First-principles data

Rb2WI2Br4 [No. 139]; r2SCAN+U+rVV10; mean electron mass: 1.70 m_e